| compound | symmetry | system | method | remark | result |
|---|---|---|---|---|---|
| nitrogen vacancy with an added fluorine atom near the interface of SiO2 deposited on GaN(1-100) | - | 0.5 Å into the GaN from interface 1 | HISS | one site in one model; the same calculation in HSE06 missed its lab check | energy of the +2/0 transition level relative to the valence-band edge of GaN 2.13 eV |
| amorphous SiO2 carrying 2.1 Me3SiO and 2.1 OH per square nanometre | - | one impact of a neutral 25 eV Ar atom, incident along the normal, on a line that passes 1.65 Å from H 1.5 Å above the top and 0.92 Å from O 1.2 Å below the top, slab at 0 K, depths below the host's highest atom, negative above it | r2SCAN molecular dynamics | one trajectory, not a mean; a learned potential made the glass | depth coordinate of the projectile at time 37.4 fs -0.13 angstrom; depth coordinate of the projectile at time 40 fs 0.10 angstrom; depth coordinate of the projectile at time 77 fs 1.96 angstrom; depth coordinate of the projectile at time 136.3 fs 3.03 angstrom; depth coordinate of the projectile at time 225 fs 3.13 angstrom; depth coordinate of the projectile at time 330.9 fs 1.05 angstrom |
| aqueous Si(OSiH3)2(OCH3)-OSiH3 + H3PO4 reaction (Si–O cleavage, SiO2 cluster model) | - | 3 further explicit waters, etchant at 1 mol/L, associative path | B3LYP-D4/C-PCM | this method missed its lab check; a lower path may exist | free-energy increase ΔG at 25 °C between the two states identified by ωB97M-V as setting the barrier 76.2 kJ mol⁻¹ |
| beta-Ga2O3 | - | Li_{Ga}–Fe_{Ga} pair, charge -2, spin 5/2, on the Ga site with 6 O at a mean 2.00 Å and the Ga site with 6 O at a mean 2.00 Å, about C1 symmetry, nucleus: O with 1 Ga at 1.79 Å, 1 Fe at 1.86 Å and 1 Li at 2.06 Å, 1.86 Å from the atom with the most spin | DFT-HSE06 | - | p-orbital spin population in the atom's PAW sphere 0.180 electrons |
| Al(CH3)2Cl adsorbed on Al-terminated RuAl(100) precovered with 11.2 CO per nm² | - | 1.07 nm² cell | r2SCAN+rVV10//rev-vdW-DF2 | the same calculation in rev-vdW-DF2 missed its lab check on clean surfaces | chemisorption or physisorption energy (negative if bound) -0.34 eV |
| Ge(100)-(2×1), with one H on each dimer atom | - | surface Ge atom (bonded to H and 2 Ge, and to O of the adsorbate; level with the adsorbate-free surface's top heavy atom) beside reacted MoO2Cl2 (inserted into a surface Ge-Ge bond), coverage 0.78 per nm² | r2SCAN+rVV10 | other products may be lower | d(Ge–H) 1.54 angstrom; smallest bonded Ge–Ge distance 2.43 angstrom; longest Ge–Ge bond length 2.44 angstrom; bond length between surface Ge and adsorbate O 1.84 angstrom |
| BaF2 | Fm-3m | fluorite-type structure, in tension along [110], other stresses relaxed | RPBE | - | σ_true at 1% tensile strain 0.53 GPa; σ_true at 2.5% tensile strain 1.28 GPa; σ_true at 5% tensile strain 2.39 GPa; σ_true at 7.5% tensile strain 3.33 GPa; σ_true at 10% tensile strain 4.09 GPa; σ_true at 12.5% tensile strain 4.68 GPa |
| fourth transition state in the aqueous cleavage of the Si-N bond of SiCl(OH)2-NHSiH3 (a cluster model of nitride with leftover Cl) by HO2⁻ (keeping its O-O bond) | - | 3 further explicit waters, etchant at 1 mol/L, associative path; at this point: Si-N breaks | ωB97M-V/SMD//B3LYP-D4 | - | Wiberg bond index of the Si–N bond to the leaving group 0.20; IAO partial charge of the central Si 1.68 e; IAO atomic charge on the departing N atom -0.97 e |
| Al2O3 bulk | R-3c | etch reaction 1/2 Al2O3(s) + 3 HCl(g) + NMe3(g) → AlCl3(NMe3)(g) + 1.5 H2O(g) | r2SCAN+rVV10 | - | overall reaction energy, normalised to the number of atoms removed -0.42 eV |
| zircon-type HfSiO4 | - | Mn_{Hf}, net spin 5 μB at charge +2 and 4 μB at charge +1 | DFT-HSE06 | the spin is unsure; one vibration describes it poorly; such values missed their lab check | ħΩ (charge +2, +2/+1 configuration coordinate) 25 meV; dimensionless Huang–Rhys coupling constant S for the defect relaxing in charge state +1 from its charge +2 geometry 45; ħΩ (charge +1, +2/+1 configuration coordinate) 33 meV; photoluminescence linewidth at 0 K for recombination of a conduction-band electron with the defect in charge state +2 0.52 eV |
| the aqueous cleavage of the Si-Si bond of SiHF-Si on an edge of a ten-atom cage cut from silicon and capped with H, as on a (100) face (a cluster model of silicon) by NH2O⁻ | - | 3 further explicit waters, etchant at 1 mol/L, associative path | B3LYP-D4/C-PCM | this method missed its lab check; another path, with a much lower barrier, may be taken instead | free-energy increase ΔG at 25 °C between the two states identified by ωB97M-V as setting the barrier 65.5 kJ mol⁻¹ |
| gaseous SnMe3Ph | - | name: trimethyl(phenyl)tin | binary-encounter-Bethe (BEB) theory on G0W0 levels//ωB97X-D3(BJ) | not checked against measurements | Maxwellian electron-impact ionization rate coefficient at T_e = 2 eV 9.6e-16 m³/s; Maxwellian electron-impact ionization rate coefficient at T_e = 3 eV 7.1e-15 m³/s; Maxwellian electron-impact ionization rate coefficient at T_e = 5 eV 4.3e-14 m³/s; Maxwellian electron-impact ionization rate coefficient at T_e = 10 eV 2.1e-13 m³/s |
| Zn_5 cluster on Ru(0001) fully covered with H occupying the fcc hollow sites | - | unreacted with the surface | r2SCAN+rVV10 | this method missed its lab check; a larger cell may hold a lower, longer shape | E(heaped or upright) − E(flat-lying) 0.26 eV |
| free-standing (111) slab of monoclinic (P21/c) ZrO2 with 6 cation layers | - | bare, doped with 1 Si for Zr per 49 Å² cell, dopants in the middle layers | r2SCAN+rVV10 | not checked against measurements; the k-mesh can miss a band edge | IP (surface with the higher vacuum level) 7.09 eV; ionization energy (IE) on the side with the lower vacuum energy 6.67 eV; electron affinity E_ea of the termination with the higher vacuum energy 3.25 eV; electron affinity of the surface with the lower vacuum level 2.84 eV; calculated band gap (counting any surface states) 3.84 eV |
| interstitial H in amorphous Sn-Zn oxide (Sn:Zn = 2:1) | - | - | DD-PBE0 | a learned potential made the glass; not checked against measurements | standard deviation among sites of the lowest single-hop oxygen-to-oxygen proton hopping barrier, charge state +1 0.16 eV |
| bare NiSi(010), in the setting Pnma, whose b is the shortest axis | - | surface Ni atom (bonded to 5 Si, and to F of the adsorbate; 0.3 Å above the adsorbate-free surface's top heavy atom) beside intact adsorbed TaF5, coverage 0.89 per nm² | PBEsol ΔSCF on r2SCAN+rVV10 geometries | its lab check passed, but had no case like this; the thin slab distorts; the surface is metastable, as it has a lower form; partly dissociated, with a bond stretched by over 18%; its calibration, in a metal, may not carry over; at best metastable, as a reacted form is lower | Ni 2p3/2 core-level binding energy (CLBE, Fermi-level reference, aligned to one measured peak) 852.69 eV |